First-principles data

* reaction CH2C(O)NC* + O* → CHC(O)NC* + OH* on the Ru(10-15) surface: RPBE//rev-vdW-DF2 (remark: not checked against measurements) reaction energy at infinite separation of the adsorbed species 0.85 eV